FeRh2Pd (#166)
functional: DFT (r2SCAN)
calculated band gap: 0.00 eV

Y2Al3Sn (#25)
functional: DFT (r2SCAN)
calculated band gap: 0.00 eV

Mg2Ni3Si Laves phase
functional: hybrid DFT (HSE06)
calculated band gap: 0.00 eV

PbAtBr2 (C2/m)
functional: r2SCAN+rVV10
calculated band gap: 1.50 eV